Calculated properties

Formula & Space group & System & Method & Remark & Result \\
\hline
intermetallic Ca$_4$La$_4$IrRu & #139 & +1% biaxial strain in the (001) plane, other dimensions held & DFT (r2SCAN) & - & density of states within about 0.2 eV of the Fermi level 0.783 states/eV per atom; energy relative to the unstrained cell 2.223 meV/atom; mean in-plane stress, positive in tension 0.958 GPa \\
B$_7$P$_2$As$_3$Sb$_2$ & #160 & +3.6% biaxial strain in the (11-20) plane, other dimensions held & GFN1-xTB (tight binding) & - & calculated band gap 0.63 eV \\
intermetallic TiAg$_2$ & #63 & on the lattice of TiCu2 & DFT (PBEsol) & - & mean distance to the nearest neighbour 2.583 Å; mean distance from the Ag site to its 12 nearest neighbours 2.629 Å \\
intermetallic SrPb$_2$Bi & #123 & +1.6% biaxial strain in the (110) plane, other dimensions held & DFT (PBEsol) & - & lowest optical phonon at the zone centre (negative if imaginary) 28.24 cm⁻¹ \\
intermetallic ZrAuAl & #194 & +3% uniaxial strain along [11-20], other dimensions held & HSEsol & - & calculated band gap 0.00 eV \\
potassium lithium phosphide KLi$_2$P & #166 & - & PET-OMat-S (machine-learned potential) & - & volume 22.5 Å³/atom \\
Cu$_2$GeS$_2$Te & #44 & -1% uniaxial strain along [010] & DFT (PBEsol) & without LO-TO splitting & highest zone-center phonon frequency 368 cm-1 \\
sodium gold iodide Na$_3$Au$_2$I & #123 & - & SevenNet-0 (machine-learned potential) & - & formation energy -0.56 eV/atom \\